Simulation summary

## TaAu3 (I4/mmm)
mBEEF results
calculated band-gap energy: 0.00 eV

## Rb2KAu3Sb2 (R-3m)
r2SCAN meta-GGA results
calculated band-gap energy: 1.38 eV